formula  symmetry  case  method  average O 1s core-electron binding energy (CEBE) in the core-hole approach [eV]  site-to-site spread in O 1s binding energy (max − min) [eV]
HfSiO₄  No. 141  element: O  r2SCAN, with a core hole  528.65  0.00